DFT results

PBEsol predicts that BaTe2 (I4/mcm) (+2% biaxial strain in the (001) plane) has a cell volume per atom of 38.0 Å^3/atom.